| crystal | symmetry | case | method | result | experiment |
|---|---|---|---|---|---|
| Zr₄RhAg | P4/mmm | - | r2SCAN meta-GGA | density 7.83 g/cm^3; E_compound − E_competing phases -3 meV/atom; E_coh 5.53 eV/atom; N(E_F) 0.60 per eV per atom | - |
| Ba₃SnN | P4/mmm | no spin | r2SCAN meta-GGA | density 5.34 g/cm^3; E_coh 3.51 eV/atom; N(E_F) 1.239 per eV per atom | - |
| Ca₃V₄O₁₃ | C2/c | - | r2SCAN meta-GGA | density 2.95 g/cm^3; E_compound − E_competing phases 38 meV/atom; E_coh 5.98 eV/atom | - |
| RaMo3Te3 | P63/m | - | r²SCAN+rVV10 | density 7.92 g/cm^3; E_coh 4.58 eV/atom | - |
| rock-salt LaS | - | - | DFT (PBEsol) | density 5.81 g/cm^3; E_compound − E_competing phases -149 meV/atom; N(E_F) 0.59 per eV per atom | density = 5.75 g/cm³ (cubic) |
| Ca₇Sb₃O₂ | I4/mmm | - | r²SCAN+rVV10 | density 3.93 g/cm^3; E_compound − E_competing phases 50 meV/atom; E_coh 4.33 eV/atom; N(E_F) 0.29 per eV per atom | - |
| A15 Nb₃Pt | Pm3̄n | - | r2SCAN meta-GGA | density 11.37 g/cm^3; E_compound − E_competing phases -15 meV/atom; E_coh 6.68 eV/atom; N(E_F) 1.36 per eV per atom | density = 11.5 g/cm³ |
| V₁₆Se₁₅Br | Cm | - | r2SCAN meta-GGA | density 5.80 g/cm^3; E_compound − E_competing phases 59 meV/atom; E_coh 4.56 eV/atom | - |
| Na₂Ag₄In₃ | P3̄m1 | - | r2SCAN meta-GGA | density 7.39 g/cm^3; E_compound − E_competing phases 73 meV/atom; E_coh 2.39 eV/atom; N(E_F) 0.29 per eV per atom | - |
| Ir₃Se₈ | R3̄ | - | r2SCAN meta-GGA | density 9.21 g/cm^3; E_compound − E_competing phases -14 meV/atom; E_coh 4.14 eV/atom; N(E_F) 0.38 per eV per atom | - |
| Ag₂Al₂SeS₃ | C2 | - | r²SCAN+rVV10 | density 4.25 g/cm^3; E_compound − E_competing phases 3 meV/atom; E_coh 4.07 eV/atom | - |
| Zn₂AuGaO₄ | I4̄2m | - | r2SCAN meta-GGA | density 7.53 g/cm^3; E_compound − E_competing phases 238 meV/atom; E_coh 3.85 eV/atom | - |
| TiGeSb | P4/nmm | - | r²SCAN+rVV10 | density 7.20 g/cm^3; E_compound − E_competing phases -23 meV/atom; E_coh 4.41 eV/atom; N(E_F) 0.40 per eV per atom | - |
| ZrAl₂Si | I4̄m2 | - | r2SCAN meta-GGA | density 4.38 g/cm^3; E_compound − E_competing phases 52 meV/atom; E_coh 4.85 eV/atom; N(E_F) 0.21 per eV per atom | - |
| Ag₂In₃ | P3̄m1 | - | r2SCAN meta-GGA | density 8.13 g/cm^3; E_compound − E_competing phases 60 meV/atom; E_coh 2.59 eV/atom; N(E_F) 0.33 per eV per atom | - |
| NaInGeSe₄ | I4̄ | - | r²SCAN+rVV10 | density 4.54 g/cm^3; E_compound − E_competing phases 14 meV/atom; E_coh 3.36 eV/atom | - |
| YTi4N5 | R-3m | - | r2SCAN meta-GGA | density 5.64 g/cm^3; E_compound − E_competing phases 79 meV/atom; E_coh 6.55 eV/atom; N(E_F) 0.39 per eV per atom | - |
| AgIn₈ | I4/mmm | - | DFT (PBEsol) | density 7.83 g/cm^3; E_compound − E_competing phases 41 meV/atom; N(E_F) 0.45 per eV per atom | - |
| Ge₃₂O | C2 | no spin | r2SCAN meta-GGA | density 5.22 g/cm^3; E_coh 3.89 eV/atom | - |
| Ag₂MgGeSe₄ | I4̄ | - | r²SCAN+rVV10 | density 5.13 g/cm^3; E_compound − E_competing phases 29 meV/atom; E_coh 3.40 eV/atom | - |
| La₂Hf₃O₉ | C2/m | - | r²SCAN+rVV10 | density 7.86 g/cm^3; E_compound − E_competing phases 99 meV/atom; E_coh 7.66 eV/atom | - |
| Mn₃WO₆ | R3 | - | r2SCAN meta-GGA | density 6.53 g/cm^3; E_compound − E_competing phases 19 meV/atom; E_coh 5.60 eV/atom | - |
| stannite Cu2ZnGeSe4 | I-42m | - | r²SCAN+rVV10 | density 5.62 g/cm^3; E_compound − E_competing phases 9 meV/atom; E_coh 3.52 eV/atom | density = 5.5 g/cm³ (tetragonal stannite, observed) |
| Mn | Fm3̄m | no spin | r2SCAN meta-GGA | density 8.73 g/cm^3; E_coh 2.68 eV/atom; N(E_F) 1.293 per eV per atom | Mn (I-43m): density = 7.3 g/cm³ (300 K), cohesive energy = 67.2 kcal/mol (heat of sublimation) |
| Ba₂Cu₂HfS₅ | C2/m | - | r2SCAN meta-GGA | density 5.53 g/cm^3; E_compound − E_competing phases -26 meV/atom; E_coh 4.96 eV/atom | - |
| Sr₃Ru₂O₉ | P1̄ | - | r2SCAN meta-GGA | density 5.04 g/cm^3; E_compound − E_competing phases 15 meV/atom; E_coh 5.12 eV/atom | - |
| NaTlO₂ | R3̄m | - | r2SCAN meta-GGA | density 8.03 g/cm^3; E_compound − E_competing phases -152 meV/atom; E_coh 3.41 eV/atom | - |
| RbAgHfTe₃ | P2₁/m | - | r²SCAN+rVV10 | density 6.56 g/cm^3; E_compound − E_competing phases -15 meV/atom; E_coh 3.93 eV/atom | - |
| HfZr₃Si₂ | Fmm2 | - | r²SCAN+rVV10 | density 7.39 g/cm^3; E_coh 6.54 eV/atom; N(E_F) 0.429 per eV per atom | - |
| Ca₃Si₂O₆(OH)₂·2H₂O | Cc | - | r2SCAN meta-GGA | density 2.67 g/cm^3; E_compound − E_competing phases -3 meV/atom; E_coh 5.11 eV/atom | density = 2.646 g/cm³ (afwillite, X-ray density) |
| Ca₈Zn₇SnO₁₆ | P1 | no spin | r²SCANh | density 4.89 g/cm^3 | - |
| Ti5NbC3 | C2/m | - | r2SCAN meta-GGA | density 5.10 g/cm^3; E_compound − E_competing phases 42 meV/atom; E_coh 6.57 eV/atom; N(E_F) 0.56 per eV per atom | - |